When N_{Ge} in Ge1 Mg1 N2 (Cm) (site 2a at 0.5 0 0.51) is calculated with r2SCAN with HSE06 band edges, the unpaired electrons (charge +1) is 0.00, the unpaired electrons (charge 0) is 1 and the unpaired electrons (charge -1) is 0.00.
We ran r2SCAN with HSE06 band edges on V_{O} in KTP-type KGeO(PO4) (site 4a at 0.23 0.55 0.69) and found that its unpaired electrons (charge +2) is 0.00, its unpaired electrons (charge 0) is 0.00, its unpaired electrons (charge -1) is 1 and its unpaired electrons (charge -2) is 0.00.
When Mn_{Ge} in CdGeP2 chalcopyrite is calculated with r2SCAN with HSE06 band edges, the unpaired electrons (charge +1) is 2, the unpaired electrons (charge 0) is 3, the unpaired electrons (charge -1) is 4 and the unpaired electrons (charge -2) is 5.
We ran r2SCAN with HSE06 band edges on Al_{i} in kyanite-type Al2GeO5 (P-1) (remark: further charges may be stable) and found that its unpaired electrons (charge +3) is 0.00, its unpaired electrons (charge +2) is 1 and its unpaired electrons (charge +1) is 0.00.
We ran r2SCAN with HSE06 band edges on Cr_{Cu} in Al1 Cu2 In1 S4 (I-42m) and found that its unpaired electrons (charge +1) is 4 and its unpaired electrons (charge 0) is 5.
When interstitial O in Ruddlesden-Popper Sr2SnO4 (I4/mmm) is calculated with r2SCAN with HSE06 band edges, the unpaired electrons (charge +1) is 1, the unpaired electrons (charge 0) is 0.00 and the unpaired electrons (charge -2) is 0.00.
We ran r2SCAN with HSE06 band edges on V_{O} in monoclinic Dy2O3 (C2/m) (site 4i at 0.03 0 0.66) and found that its unpaired electrons (charge +2) is 0.00, its unpaired electrons (charge +1) is 1, its unpaired electrons (charge 0) is 0.00, its unpaired electrons (charge -1) is 1 and its unpaired electrons (charge -2) is 0.00.
We ran r2SCAN with HSE06 band edges on V_{Ge} in alpha-PbO2-type GeO2 (remark: further charges may be stable) and found that its unpaired electrons (charge +1) is 1, its unpaired electrons (charge 0) is 0.00, its unpaired electrons (charge -1) is 3, its unpaired electrons (charge -2) is 2, its unpaired electrons (charge -3) is 1 and its unpaired electrons (charge -4) is 0.00.
We ran r2SCAN with HSE06 band edges on V_{Sb} in Cu3 Sb4 Y3 (I-43d) and found that its unpaired electrons (charge +1) is 0.00, its unpaired electrons (charge 0) is 1 and its unpaired electrons (charge -1) is 0.00.
We ran r2SCAN with HSE06 band edges on Li_{Mg} in Mg3 O4 Zn1 (P4/mmm) (site 2h at 0.5 0.5 0.25) (remark: further charges may be stable) and found that its unpaired electrons (charge 0) is 1 and its unpaired electrons (charge -1) is 0.00.
When Nb_{Hf} in H6 Hf1 K2 (P-62m) is calculated with r2SCAN with HSE06 band edges, the unpaired electrons (charge +1) is 0.00, the unpaired electrons (charge 0) is 1 and the unpaired electrons (charge -1) is 0.00.
When W_{Ti} in O6 Pb2 Ti1 Zr1 (R3m) is calculated with r2SCAN with HSE06 band edges, the unpaired electrons (charge +2) is 0.00, the unpaired electrons (charge +1) is 1, the unpaired electrons (charge 0) is 2 and the unpaired electrons (charge -1) is 3.
When Ca vacancy in CaMg3(CO3)4 (R32) is calculated with r2SCAN with HSE06 band edges (remark: further charges may be stable), the unpaired electrons (charge -1) is 1 and the unpaired electrons (charge -2) is 0.00.
We ran r2SCAN+rVV10 with HSE06 band edges on Se_{Cl} in C11H16Cl3N5Pd (P-1) (site 2i at 0.05 0.89 0.79) and found that its unpaired electrons (charge +1) is 2, its unpaired electrons (charge 0) is 1 and its unpaired electrons (charge -1) is 0.00.
When Al on Mg's site in MgGeO3 (Pbca) (site 8c at 0.15 0.12 0.16) is calculated with r2SCAN with HSE06 band edges (remark: further charges may be stable), the unpaired electrons (charge +1) is 0.00 and the unpaired electrons (charge 0) is 1.
We ran r2SCAN with HSE06 band edges on Sr vacancy in δ′-SrSiO3 (P21/c) (site 4e at 0.22 0.1 0.13) (remark: further charges may be stable) and found that its unpaired electrons (charge +2) is 0.00, its unpaired electrons (charge +1) is 1, its unpaired electrons (charge -1) is 1 and its unpaired electrons (charge -2) is 0.00.
We ran r2SCAN with HSE06 band edges on Hf_{i} in cubic Hf3N4 (I-43d) (remark: further charges may be stable) and found that its unpaired electrons (charge +4) is 0.00, its unpaired electrons (charge +2) is 0.00, its unpaired electrons (charge +1) is 1 and its unpaired electrons (charge -1) is 1.
We ran r2SCAN with HSE06 band edges on Li_{Ca} in Ca2 O8 Se3 (P-1) (site 2i at 0.21 0.34 0.04) and found that its unpaired electrons (charge +1) is 0.00, its unpaired electrons (charge 0) is 1 and its unpaired electrons (charge -1) is 0.00.
When Mg_{Na} in Na2 O2 Pd1 (Immm) is calculated with r2SCAN with HSE06 band edges (remark: further charges may be stable), the unpaired electrons (charge +1) is 0.00 and the unpaired electrons (charge 0) is 1.
When Bi_{Ga} in beta-Ga2O3 (C2/m) (site 4i at 0.34 0 0.19) is calculated with r2SCAN with HSE06 band edges (remark: further charges may be stable), the unpaired electrons (charge +2) is 0.00, the unpaired electrons (charge +1) is 1 and the unpaired electrons (charge 0) is 0.00.
We ran r2SCAN+rVV10 with HSE06 band edges on Se_{Cl} in Cl2 I2 Ta1 (Immm) and found that its unpaired electrons (charge +1) is 0.00, its unpaired electrons (charge 0) is 1 and its unpaired electrons (charge -1) is 0.00.
We ran r2SCAN with HSE06 band edges on O_{i} in Ge1 O4 Sr2 (Fddd) and found that its unpaired electrons (charge +2) is 0.00, its unpaired electrons (charge +1) is 1, its unpaired electrons (charge 0) is 0.00, its unpaired electrons (charge -1) is 1 and its unpaired electrons (charge -2) is 0.00.
When Re_{W} in Mo1 Se6 W2 (P-6m2) is calculated with r2SCAN+rVV10 with HSE06 band edges, the unpaired electrons (charge +1) is 0.00, the unpaired electrons (charge 0) is 1 and the unpaired electrons (charge -1) is 0.00.
We ran r2SCAN with HSE06 band edges on O_{i} in O4 Sr1 W1 (P4/nbm) (remark: further charges may be stable) and found that its unpaired electrons (charge +2) is 0.00, its unpaired electrons (charge +1) is 1, its unpaired electrons (charge 0) is 0.00 and its unpaired electrons (charge -2) is 0.00.
When Ni_{Cu} in Cd1 Cu2 Ge1 S2 Se2 (Fmm2) is calculated with r2SCAN with HSE06 band edges, the unpaired electrons (charge +1) is 2 and the unpaired electrons (charge 0) is 1.
When interstitial Ac in AcSF (P4/nmm) is calculated with r2SCAN with HSE06 band edges (remark: further charges may be stable), the unpaired electrons (charge +3) is 0.00 and the unpaired electrons (charge +2) is 1.
When Si on B's site in Tl3BSe3 (P21/m) is calculated with r2SCAN+rVV10 with HSE06 band edges, the unpaired electrons (charge +1) is 0.00, the unpaired electrons (charge 0) is 1 and the unpaired electrons (charge -1) is 0.00.
When Ni_{Mg} in Ba1 Mg2 Sb2 (P-3m1) is calculated with r2SCAN+rVV10 with HSE06 band edges, the unpaired electrons (charge +1) is 3, the unpaired electrons (charge 0) is 2 and the unpaired electrons (charge -1) is 1.
When interstitial Nb in monoclinic AlNbO4 (C2/m) is calculated with r2SCAN with HSE06 band edges, the unpaired electrons (charge +5) is 0.00, the unpaired electrons (charge +4) is 1, the unpaired electrons (charge +3) is 2, the unpaired electrons (charge +2) is 1, the unpaired electrons (charge +1) is 0.00 and the unpaired electrons (charge 0) is 1.
When interstitial O in BaSiO3 (P212121) is calculated with r2SCAN with HSE06 band edges, the unpaired electrons (charge +1) is 1, the unpaired electrons (charge 0) is 0.00, the unpaired electrons (charge -1) is 1 and the unpaired electrons (charge -2) is 0.00.
We ran r2SCAN+rVV10 with HSE06 band edges on interstitial Te in AgCuAl2Te4 (I-4) (remark: further charges may be stable) and found that its unpaired electrons (charge +1) is 1, its unpaired electrons (charge 0) is 0.00 and its unpaired electrons (charge -2) is 0.00.
We ran r2SCAN with HSE06 band edges on Mg_{Al} in Al1 O6 Sb1 Sn1 (P-31c) (remark: further charges may be stable) and found that its unpaired electrons (charge 0) is 1 and its unpaired electrons (charge -1) is 0.00.